Calculated properties

r2SCAN+rVV10 gives rhombohedral tin antimonide Sn₃Sb₄ [R3̄m] a mean atomic volume of 29.1 Å^3/atom.

DFT (r2SCAN) gives monoclinic intermetallic BaCu₂Ga₂ [C2/m] a ρ of 5.99 g/cc, a cohesive energy per atom of 3.40 eV atom⁻¹ and a N(EF) of 0.415 per eV per atom.

DFT (r2SCAN) gives LiHgAsO4 [Cmcm] a bulk modulus B of 87 GPa.

hybrid DFT (HSE06) gives triclinic W₃TeO₁₂ [P1] a computed band gap of 3.43 eV.

the study of a defect (r2SCAN+rVV10, against HSE06's band edges) gives the Cu vacancy in orthorhombic potassium lanthanum copper selenide KLa₂CuSe₄ [Cmcm] a defect formation energy (DFE) with EF at the center of the band gap, under defect-favoring growth conditions of 0.63 eV.

r2SCAN+rVV10 predicts that La5Te7 [C2/m] has a computed band gap of 0.00 eV.

r2SCAN+rVV10 gives tetragonal cesium zinc bromide Cs₃ZnBr₅ [I4/mcm] a shear modulus of elasticity of 8 GPa and a modulus of elasticity in tension of 21 GPa.

r2SCAN+rVV10 gives rhombohedral scandium tin telluride ScSn₆Te₈ [R3̄] a magnetic moment per atom of 0.00 μ_B/atom.